PBEsol on HSE06 geometries gives a defect pair of Sc at the Zr position and a vacant O site in monoclinic ZrO2 in P2_1/c (net charge +2, electron spin 1/2, host O site with 3 bonds to Zr averaging 2.09 Å, symmetry close to C1) a net spin on all the O atoms of 1.03 electrons, a net spin on all the Sc atoms of -0.01 electrons and a net spin on all the Zr atoms of -0.02 electrons.